| Formula | Symmetry | System | Method | Remark | Result |
|---|---|---|---|---|---|
| AlMe2Cl adsorbed on a free monolayer of WS2 | - | molecularly adsorbed at 0.72 per nm² | r²SCAN+rVV10 | not checked against measurements | ΔE<sub>ads</sub> relative to ½ [Al(CH3)2Cl]2(g) 0.17 eV |
| beta-Si<sub>3</sub>N<sub>4</sub> | P6<sub>3</sub>/m | Pb<sub>Si</sub>, most stable geometry for each charge state | DD-r²SCAN | not checked against measurements | lowest eigenvalue of the elastic dipole tensor in charge state 0 (positive for lattice expansion) 21.2 eV; intermediate principal elastic dipole component, charge 0 (sign convention: positive = expansive) 25.4 eV; P<sub>1</sub> in the 0 charge state (elastic dipole principal values ordered P<sub>1</sub> ≥ P<sub>2</sub> ≥ P<sub>3</sub>, positive for dilatation of the crystal) 26.1 eV |
| monoclinic InGaZnO4 | No. 10 | technetium atom occupying a gallium lattice site, Ga and Zn ordered in rows, charge +2, spin 1, about Cs symmetry, nucleus: In with 6 O at 2.13 to 2.26 Å, 3.67 Å from the atom with the most spin, mean of 2 alike | PBEsol on HSE06 geometries | - | Voronoi spin population of the atom 0.006 electrons |
| amorphous In-Ga-Zn oxide (In:Ga:Zn = 2:1:2) | - | Zn atom (with a share of the trapped electrons; neighbours O at 1.92, 1.97 and 2.08 Å; nearest metal Zn at 2.41 Å; 2.92 Å from the defect) at an O vacancy holding one H (charge -1; as H on metal; the missing O was bonded to 2 In and 2 Zn; nearest metals In at 2.2 Å, In at 2.2 Å, Zn at 2.5 Å, Zn at 2.9 Å and Zn at 3.0 Å) | r2SCAN meta-GGA | a learned potential made the glass; it may ionize in a larger cell; metals trap two of the electrons, and in HSE06 such forms are almost never as stable as charge +1; includes a lasting rearrangement of the glass | number of s electrons gained within the atom's sphere on introducing the defect 0.07 |
| dissociative electron attachment to gas-phase C<sub>2</sub>F<sub>2</sub> yielding CF⁻ + CF | - | parent molecule: difluoroacetylene | ωB97M-V//ωB97X-D3(BJ) | not checked against measurements | thermodynamic threshold (T = 0 K) 4.42 eV |
| bulk CuO | P21/c | etch reaction CuO(s) + 2 Hhfac(g) → Cu(hfac)2(g) + H2O(g) | r²SCAN+rVV10 | r2SCAN+rVV10 distorts this crystal's cell | net reaction energy per atom removed -0.05 eV |
| equilibrium [BiF<sub>3</sub>(H<sub>2</sub>O)<sub>2</sub>](aq) + F⁻(aq) ⇌ [BiF<sub>4</sub>(H<sub>2</sub>O)]⁻(aq) + H<sub>2</sub>O | - | - | ωB97M-V/SMD//B3LYP-D4 with no outer waters | this method missed its lab check; the method's mean absolute error on like measurements is 8.1 log units | base-10 logarithm of the binding constant K at 25 °C 12.2; standard Gibbs energy of reaction (Δ<sub>r</sub>G°) at 25 °C -69.8 kJ mol⁻¹ |
| Ti<sub>2</sub>N | P4<sub>2</sub>/mnm | titanium vacancy migration, self-diffusion | RPBE on r²SCAN geometries | not checked against measurements; activation energies built on it missed their lab check | E<sub>m</sub> (3D) 2.24 eV |
| reaction SiH2I2* → SiH2I* + I* on Si-terminated PtSi(011) (axes b < a < c) precovered with 3.8 CH2CHCH2 per nm² | - | supercell area of 1.58 nm² | r²SCAN+rVV10//rev-vdW-DF2 | the same calculation in rev-vdW-DF2 missed its lab check on clean surfaces' barriers; the barrier may be too high, as the path starts above the reactants' lowest state | E<sub>a</sub> from the adsorbed reactant 1.12 eV; reverse activation barrier from the separately adsorbed products 1.94 eV; transition-state level on the energy profile, with the gas-phase reactant as zero 0.55 eV |
| monoclinic (P21/c) HfO2 with Sc on 6.25% of the cation sites and Ta on 6.25% of the cation sites | - | stress-free, one quasi-random Hf28Sc2Ta2O64 cell | r²SCAN+rVV10 | not checked against measurements | energy referenced to the polar Pca21 structure -44.8 meV per formula unit |
| rutile SnO<sub>2</sub> | P4<sub>2</sub>/mnm | Al<sub>Sn</sub>, charge 0, spin 1/2, about C2v symmetry, nucleus: Sn with 6 O at 2.06 to 2.11 Å, 4.8 Å from the atom with the most spin | DD-PBE0 on HSE06 geometries | the isotropic part lacks core polarization | isotropic component of the tin-119 hyperfine tensor 10.1 MHz; A<sub>dip</sub>(¹¹⁹Sn) (A∥ = A<sub>iso</sub> + 2A_dip) 0.41 MHz |
| 4H-SiC | P63mc | F on C's site next to a vacancy of C, 4H polytype, charge -1, C1 symmetry, atom: the defect's F, with 1 Si as neighbours | r2SCAN meta-GGA | - | on-site force constant along the stiffest axis (all other atoms fixed) 29.5 eV/Å²; second-largest eigenvalue of the single-atom Hessian (all other atoms frozen) 4.62 eV/Å²; smallest eigenvalue of the on-site force-constant matrix with all other atoms held fixed 3.92 eV/Å² |
| YAG (Y<sub>3</sub>Al<sub>5</sub>O<sub>12</sub>) | - | W<sub>Y</sub> | DD-RSH-CAM | - | d<sub>NN</sub>(W–O) at q = +3 2.02 Å; tungsten displacement from the lattice site in the +3 charge state 0.01 Å; d<sub>NN</sub>(W–O) at q = +2 2.06 Å; tungsten displacement from the lattice site in the +2 charge state 0.00 Å; d<sub>NN</sub>(W–O) at q = +1 2.16 Å; tungsten displacement from the lattice site in the +1 charge state 0.00 Å |
| NbCl<sub>2</sub>⁺ formation from gas-phase NbCl<sub>3</sub> (e⁻ + NbCl<sub>3</sub> → NbCl<sub>2</sub>⁺ + Cl + 2e⁻) | - | - | ωB97M-V//ωB97X-D3(BJ) | not checked against measurements | thermodynamic threshold (T = 0 K) 12.34 eV |
| MnP-type NiSi | Pnma | H<sub>i</sub> migration, path: the lowest for long-range travel along one line | RPBE | not checked against measurements | lowest eigenvalue of the saddle-point elastic dipole tensor relative to the orientation-averaged ground state (positive for lattice expansion) -1.2 eV; middle principal value of the elastic dipole difference between the transition state and the orientational average of the ground state, positive for expansion 1.0 eV; highest principal value of the activation elastic dipole tensor (saddle point minus orientation-averaged ground state, positive for expansion) 5.0 eV |
| amorphous indium zinc oxide (In:Zn = 5:1 in atomic ratio) with interstitial oxygen | - | site that at defect charge 0 hosts a peroxo group, with two O–In bonds of 2.11 and 2.17 Å from one O and two of 2.12 and 2.16 Å from the other | r2SCAN meta-GGA | a learned potential made the glass; not checked against measurements, and a related check on crystals missed; the RPA puts such levels lower in energy; one site in one model; includes a lasting rearrangement of the glass | (0/2-) charge transition level below the CBM 0.38 eV |
| amorphous SiO<sub>2</sub> surface bearing 4.1 OH groups per nm² | - | reaction [CHO2]* + HfCp(NMe2)3 → NMe2* + [CHO2]Hf(C5H5)(NMe2)2 (HfCp(NMe2)3 = (cyclopentadienyl)tris(dimethylamido)hafnium) at a full inhibitor layer of HCOOH (bound by HCOOH + OH* → CHO2* + H2O; 4.1 per nm²), 1.45 nm² surface unit cell, gas-phase pressure of 10 Pa | transition-state theory on rev-vdW-DF2//r²SCAN+rVV10 | not checked against measurements; one patch of a glass that a learned potential made; the slab has a lower form; with estimated vibrations | Arrhenius parameter E<sub>a</sub> for the rate constant from the adsorbed state at 250 °C 1.65 eV; log10[k(250 °C)/s⁻¹] for the adsorbed precursor state reacting -6.5; log10 of the reverse rate constant in s⁻¹ at 250 °C 2.7; log10 γ (γ = reaction probability per collision) at 250 °C -21.2 |
| dissociative electron ionisation of an isolated C<sub>2</sub>H<sub>3</sub>F molecule giving neutral C<sub>2</sub>H<sub>3</sub>, F⁺ and 2 outgoing electrons | - | parent molecule: fluoroethylene | r²SCAN-D4//ωB97X-D3(BJ) | - | thermodynamic threshold (T = 0 K) 22.71 eV |
| the aqueous cleavage of the Si-Si bond of Si(SiH3)2(OH)-SiH3 (a cluster model of silicon) by HF2⁻ | - | 1 further explicit water, etchant at 1 mol/L, associative path | PBE0-D3(BJ)/SMD//B3LYP-D4 | this method missed its lab check; the change with temperature is unreliable; rough, as its top isn't a saddle; with so few waters the separated reactants lie too high, so the etchant seems too reactive | decadic logarithm of the Eyring–Polanyi rate per bond in s⁻¹ at 80 °C with etchant at 1 mol dm⁻³ -0.8 |
| gaseous SnEt2Cl⁻ | - | singlet, anion of: chlorodiethyltin | ωB97X-D3(BJ) | - | net atomic charge of tin in the Hirshfeld scheme 0.03 e; sum of Hirshfeld atomic charges within each ethyl group -0.32 e; net atomic charge of chlorine in the Hirshfeld scheme -0.41 e |
| a-InGaZnO (In:Ga:Zn = 1:1:2) | - | In atom (bonded to 5 O at 2.04 to 2.30 Å), quenched structure 4, no defects | r2SCAN meta-GGA | such values missed their lab check, which had only other elements; a learned potential made the glass | ¹¹⁵In C_Q 322 MHz; quadrupolar asymmetry parameter η<sub>Q</sub> 0.80 |
| AlN(10-10), with one OH on each top Al and one H on each top N, after adsorbing 6.5 HF per nm² | - | 0.93 nm² supercell | r²SCAN+rVV10 | a rebuilt layer, which a real surface needn't reach; from a provisional projection; the starting surface has a lower form | mean ICOHP in the starting surface of the aluminum–nitrogen back bonds that remain intact, surface Al subsequently bonded to 2 added F -5.44 eV; bond-averaged ICOHP for intact back bonds from surface Al with 2 added F to neighboring N, after modification -4.96 eV |
| the reaction CH3NCH2* → CH3NCH* + H* on Si-terminated HfSi(210) (axes b < c < a) | - | - | rev-vdW-DF2 | not checked against measurements | reaction energy with each species adsorbed separately 0.09 eV |
| Hacac(enol)/clean TiN(100) adsorption system | - | molecularly adsorbed at 0.86 per nm² | r²SCAN+rVV10 | this method missed its lab check | adsorption energy E<sub>ads</sub> (negative = exothermic) -2.19 eV |
| W(110) (clean surface) | - | reaction Hf(NMe2)4 → C8H23HfN4* + H* (by C-H scission; Hf(NMe2)4 = tetrakis(dimethylamido)hafnium) at a full inhibitor layer of methoxytrimethylsilane (bound by SiMe3(OMe) → SiC4H11O* + ½ H2; 2.7 per nm²), less one molecule per cell,, surface cell area 1.48 nm² | rev-vdW-DF2//r²SCAN+rVV10 | not checked against measurements; its electronic state is in doubt | activation energy from the adsorbed state 0.74 eV |
| bare monoclinic HfO2(001) | - | etch step *Hf + *OH + HBr(g) → *Hf-Br + H2O(g) (HBr turning OH into H2O; once the site has reacted with 1 HBr), 1.06 nm² cell | ωB97M-V//r²SCAN+rVV10 | not checked against measurements; the reference surface relaxed to a lower form; the surface is metastable, as it has a lower form | initial-state adsorption energy E<sub>ads</sub> (negative values indicate binding) -0.70 eV; reaction energy from the separated reactants to the separated products -0.16 eV; energy of the adsorbed products relative to the separated reactants, before desorption -0.43 eV; energy to desorb the gaseous product 0.28 eV |
| an O vacancy in a stack of amorphous ZrO2 between Pt(111) electrodes | - | 9.6 Å from the electrode's outer plane at interface 1, in the amorphous ZrO2, at a site bonded to 4 Zr, 9.9×10¹³ per cm² | HSE06 hybrid DFT | one site in one model; run without spin | defect charge state in electronic equilibrium with the electrode 2 e; electrons donated by the defect to the electrode (Bader) 0.83; shortest Zr···Zr distance across the vacancy site 3.66 Å |
| gaseous Mo(EtCp)H2⁻ | - | quintet, anion of: (ethylcyclopentadienyl)dihydridomolybdenum | ωB97X-D3(BJ) | a ground state's spin is unsure | net atomic charge of molybdenum in the Hirshfeld scheme 0.06 e; Hirshfeld charge on the EtCp ligand -0.53 e; Hirshfeld partial charge of each terminal H ligand at the Mo center -0.27 e; spin population (Hirshfeld) of the molybdenum atom 3.52; Hirshfeld spin population on the ethylcyclopentadienyl ligand 0.37; Hirshfeld N<sub>α</sub> − N<sub>β</sub> for each terminal H on the central Mo 0.06 |
| the reaction CH2CHCHC* → CHCHCHC* + H* on Mo(110) | - | - | rev-vdW-DF2 | not checked against measurements | reaction energy with each species adsorbed separately -0.64 eV |
| Gd-doped, O-deficient tetragonal ZrO<sub>2</sub> (P42/nmc) with Gd on 6.25% of cation sites and compensating vacancies on 1.56% of O sites | - | on a (111) polar-phase template at +2% epitaxial strain, in its own energetically favored orientation, one Zr<sub>30</sub>Gd<sub>2</sub>O<sub>63</sub> quasirandom configuration | r²SCAN+rVV10 | the tetragonal cell is distorted, and is tetragonal only on average | effective coordination number (ECN) of Gd 7.6; mean interatomic distance from Gd to its bonded neighbors 2.357 Å; effective coordination number (ECN) of Zr 6.4; mean interatomic distance from Zr to its bonded neighbors 2.150 Å; effective coordination number (ECN) of O 3.3; mean interatomic distance from O to its bonded neighbors 2.159 Å |
| a-InGaZnO (In:Ga:Zn = 2:2:1) | - | O atom (bonded to 2 In and 2 Zn; 3.36 Å from the defect) at interstitial H (charge +1; as a hydroxyl; nearest metals Ga at 2.5 Å, Zn at 2.6 Å, In at 2.8 Å, In at 2.8 Å and In at 3.0 Å) | r2SCAN meta-GGA | not checked against measurements; a learned potential made the glass; without the cell's charged background, about 0.2 eV higher per unit of positive charge; with the core hole its sign may differ | initial-state contribution to the O 1s binding energy shift from the average over O atoms in the defect-free film -0.51 eV; change in the atom's initial-state O 1s binding energy on introducing the defect 0.00 eV |
| (10-15)[1-210] STGB in hcp Hf | - | - | r2SCAN meta-GGA | not checked against measurements; may depend on the cell's size | work of separation (W<sub>sep</sub>) 3.12 J/m2 |